r2SCAN with HSE06's shift gives amorphous As50Se18Te32 (remark: a learned potential made the glass) a refractive index at a wavelength of 1550 nm of 3.932. DFT-HSE06 predicts that amorphous Si0.61Mg0.39OxNy (N/(N+O) = 0.33) (remark: a learned potential made the glass) has a calculated band gap including tail states of 4.34 eV. r2SCAN with HSE06's shift gives amorphous In2O3-WO3-ZnO (25.8 mol% WO3 and 22.7 mol% ZnO, balance In2O3) (remark: a learned potential made the glass) a calculated band gap energy by the Tauc method of 3.15 eV and a refractive index at a wavelength of 633 nm of 2.107. r2SCAN with HSE06's shift predicts that amorphous Hf0.4La0.36Zr0.24OxNy (N/(N+O) = 0.5) (remark: a learned potential made the glass) has a calculated band gap energy by the Tauc method of 3.06 eV and a refractive index at a wavelength of 633 nm of 2.483. r2SCAN with HSE06's shift gives amorphous Ta0.92Sc0.08O2.42 (remark: a learned potential made the glass) a calculated band gap energy by the Tauc method of 4.72 eV and a refractive index at a wavelength of 633 nm of 2.084. r2SCAN+rVV10 predicts that amorphous HfO2-TiO2-ZnO (27 mol% TiO2 and 6 mol% ZnO, balance HfO2) (remark: a learned potential made the glass) has a density ρ of 7.807 g/cm^3, a modulus of elasticity of 127 GPa, an average cation coordination number of 5.98, an average bond length of 2.053 Å and a formation energy E_f of -3.51 eV per atom. DFT-r2SCAN predicts that amorphous As46Ge21Se33 (remark: a learned potential made the glass) has an εs of 12.2. r2SCAN+rVV10 gives amorphous In57Zn28Sn15 oxide (remark: a learned potential made the glass) a density ρ of 6.594 g/cm^3, a modulus of elasticity of 111 GPa, an average cation coordination number of 5.34, an average bond length of 2.111 Å and a formation energy E_f of -1.73 eV per atom. r2SCAN+rVV10 gives amorphous Ta2O5-TiO2-Nb2O5-TeO2 (31.2 mol% TiO2, 27 mol% TeO2 and 4.3 mol% Nb2O5, balance Ta2O5) (remark: a learned potential made the glass) a density ρ of 6.304 g/cm^3, a modulus of elasticity of 84.5 GPa, an average cation coordination number of 5.30, an average bond length of 1.953 Å and a formation energy E_f of -2.73 eV per atom. DFT-r2SCAN predicts that amorphous Ta73Zr22Al5 oxide (remark: a learned potential made the glass) has an εs of 21.0. DFT-r2SCAN gives amorphous SiO2-La2O3-MgO (26.3 mol% MgO and 14.3 mol% La2O3, balance SiO2) (remark: a learned potential made the glass) an εs of 9.98. r2SCAN+rVV10 gives amorphous Al2O3-GeO2-Na2O-TiO2 (39.8 mol% Al2O3, 10.5 mol% Na2O and 7.5 mol% TiO2, balance GeO2) (remark: a learned potential made the glass) a density ρ of 3.470 g/cm^3, a modulus of elasticity of 96.0 GPa, an average cation coordination number of 4.66, an average bond length of 1.919 Å and a formation energy E_f of -2.65 eV per atom. r2SCAN with HSE06's shift gives amorphous SrO-Ta2O5-ZrO2 (35.5 mol% ZrO2 and 18.3 mol% Ta2O5, balance SrO) (remark: a learned potential made the glass) a calculated band gap energy by the Tauc method of 5.07 eV and a refractive index at a wavelength of 633 nm of 1.963. r2SCAN+rVV10 predicts that amorphous Si0.48Al0.37Zr0.15OxNy (N/(N+O) = 0.09) (remark: a learned potential made the glass) has a density ρ of 3.072 g/cm^3, a modulus of elasticity of 104 GPa, an average cation coordination number of 4.43, an average bond length of 1.795 Å and a formation energy E_f of -2.93 eV per atom. r2SCAN+rVV10 predicts that amorphous SnO2-ZnO-GeO2 (27 mol% ZnO and 21 mol% GeO2, balance SnO2) (remark: a learned potential made the glass) has a density ρ of 5.839 g/cm^3, a modulus of elasticity of 104 GPa, an average cation coordination number of 5.24, an average bond length of 2.006 Å and a formation energy E_f of -1.70 eV per atom. r2SCAN+rVV10 predicts that amorphous Nb2O5-GeO2-SiO2-Ta2O5 (28.4 mol% SiO2, 24.3 mol% Nb2O5 and 10.8 mol% Ta2O5, balance GeO2) (remark: a learned potential made the glass) has a density ρ of 4.189 g/cm^3, a modulus of elasticity of 61.8 GPa, an average cation coordination number of 4.75, an average bond length of 1.839 Å and a formation energy E_f of -2.60 eV per atom.